When Mg$_3$Hg$_3$Se$_5$S (Cm) (+1.5% biaxial strain in the (001) plane) is calculated with PBE (remark: doubtful: the gap is so narrow that the bands may be inverted), the mean electron mass is 0.04 m_e.